DFT results

At the harmonic transition-state theory on optB88-vdW//rev-vdW-DF2 level, the reaction (CH3)3CNH2* → CH3C(CH2)(CH3)NH2* + H* on Mo(110) precovered with 3.6 PF3 per nm² (1.12 nm² cell) (remark: the same calculation in rev-vdW-DF2 missed its lab check on clean surfaces' barriers; may be too fast, as any rise to the separated fragments isn't counted) shows a base-10 logarithm of the forward reaction rate constant in s⁻¹ at 200 °C of 6.7, a base-10 logarithm of the forward reaction rate constant in s⁻¹ at 300 °C of 7.8 and a base-10 logarithm of the forward reaction rate constant in s⁻¹ at 400 °C of 8.5.
At the harmonic transition-state theory on rev-vdW-DF2 level, the conversion of adsorbed CH3NCH and adsorbed oxygen into adsorbed CH3NC and adsorbed OH on Ru(0001) (remark: this method missed its lab check on barriers) shows a log10 of the forward reaction rate per site in s⁻¹ at unit coverages and 200 °C of -4.4, a log10 of the forward reaction rate per site in s⁻¹ at unit coverages and 300 °C of -1.1, a log10 of the forward reaction rate per site in s⁻¹ at unit coverages and 400 °C of 1.2 and a common logarithm of the rate constant of the back reaction in s⁻¹ per site, at 300 °C and unit coverages of 4.4.
At the harmonic transition-state theory on r2SCAN+rVV10//rev-vdW-DF2 level, the reaction Ni(CH2CHCH2)(Cp)* → Ni(cyclo[CCHCHCHCH])(CH2CHCH2)* + H* on Al/Ni-terminated NiAl(110) precovered with 2.1 CH2CHCH2 per nm² (0.94 nm² cell) (remark: the same calculation in rev-vdW-DF2 missed its lab check on clean surfaces' barriers; may be too fast, as any rise to the separated fragments isn't counted) shows a base-10 logarithm of the forward reaction rate constant in s⁻¹ at 200 °C of 1.6, a base-10 logarithm of the forward reaction rate constant in s⁻¹ at 300 °C of 3.5, a base-10 logarithm of the forward reaction rate constant in s⁻¹ at 400 °C of 5.0 and a log10 of the reactive uptake coefficient at 300 °C, excluding site blocking by the layer of -7.4.
According to harmonic transition-state theory on rev-vdW-DF2, SiH_ad → H_ad + Si_ad on the Si termination of C54-TiSi2(111) (remark: this method missed its lab check on barriers) has a base-10 logarithm of the forward reaction rate constant in s⁻¹ at 200 °C of 9.6, a base-10 logarithm of the forward reaction rate constant in s⁻¹ at 300 °C of 10.2 and a base-10 logarithm of the forward reaction rate constant in s⁻¹ at 400 °C of 10.7.
At the harmonic transition-state theory on RPBE//rev-vdW-DF2 level, the reaction Al(CH3)3* → Al(CH3)2* + CH3* on Rh(111) precovered with 7.0 CH3 per nm² (1.01 nm² cell) (remark: the saddle has no imaginary mode on a rigid slab; the saddle is mainly another motion than the bond's breaking; may be too fast, as any rise to the separated fragments isn't counted; the reactant is unbound in this method, so this means little) shows a base-10 logarithm of the forward reaction rate constant in s⁻¹ at 200 °C of -13.3, a base-10 logarithm of the forward reaction rate constant in s⁻¹ at 300 °C of -9.3 and a base-10 logarithm of the forward reaction rate constant in s⁻¹ at 400 °C of -6.6.
According to harmonic transition-state theory on optB88-vdW//rev-vdW-DF2, the reaction CH3C(CH2)OH* → CH3C(CH)OH* + H* on Ir(211) (remark: the same calculation in rev-vdW-DF2 missed its lab check on barriers) has a base-10 logarithm of the forward reaction rate constant in s⁻¹ at 200 °C of 10.7, a base-10 logarithm of the forward reaction rate constant in s⁻¹ at 300 °C of 11.2, a base-10 logarithm of the forward reaction rate constant in s⁻¹ at 400 °C of 11.6, a common logarithm of the rate constant of the back reaction in s⁻¹ per site, at 300 °C and unit coverages of 6.7 and a log10 of the reactive uptake coefficient per gas-surface collision at T = 300 °C of 0.0.
At the harmonic transition-state theory on RPBE//rev-vdW-DF2 level, the reaction Co(Me-amd)* + H* → Co* + HMe-amd* on Co(0001) (HMe-amd: N,N'-dimethylacetamidine, Me-amd: N,N'-dimethylacetamidinate) (remark: the saddle is only one stage's, and another may be higher; DFT didn't follow the whole path) shows a log10 of the forward reaction rate per site in s⁻¹ at unit coverages and 200 °C of -6.8, a log10 of the forward reaction rate per site in s⁻¹ at unit coverages and 300 °C of -3.3, a log10 of the forward reaction rate per site in s⁻¹ at unit coverages and 400 °C of -0.8 and a common logarithm of the rate constant of the back reaction in s⁻¹ per site, at 300 °C and unit coverages of 3.0.
According to harmonic transition-state theory on rev-vdW-DF2, the surface reaction TiBr4* + AlCl2* → AlBrCl2* + TiBr3* on the Al-terminated γ-TiAl(110) surface (remark: this method missed its lab check on barriers) has a log10 of the forward reaction rate per site in s⁻¹ at unit coverages and 200 °C of 8.6, a log10 of the forward reaction rate per site in s⁻¹ at unit coverages and 300 °C of 9.2, a log10 of the forward reaction rate per site in s⁻¹ at unit coverages and 400 °C of 9.7 and a common logarithm of the rate constant of the back reaction in s⁻¹ per site, at 300 °C and unit coverages of 10.5.